DFT results

r2SCAN meta-GGA gives Ni6Ga3Al (space group P21/m) a number of electrons in occupied 3d states per Ni atom of 8.9, an EF-referenced center of mass of the occupied Ni 3d partial DOS of -2.09 eV, a number of electrons in occupied 4s states per Ga atom of 1.1, an EF-referenced center of mass of the occupied Ga 4s partial DOS of -7.77 eV, a number of electrons in occupied 4p states per Ga atom of 2.5 and an EF-referenced center of mass of the occupied Ga 4p partial DOS of -4.59 eV.